{"compound": "Mg2Ge2As3P", "space_group": "C2", "method": "MACE-MPA-0 (machine-learned potential)", "volume per atom [Å3/atom]": 24.7}